HISS + one-dimensional multiphonon theory with HSE06 coupling gives Al(Zn)–Li(Zn) in indium gallium zinc oxide (space group P2/m) (with its cations ordered, net spin 1 μB at charge +1 and 0 μB at charge 0) (remark: other routes probably dominate; such values missed their lab check badly, and real capture can be far faster) a direct nonradiative multiphonon electron capture cross section at room temperature, initial charge state +1 of 2e-22 cm².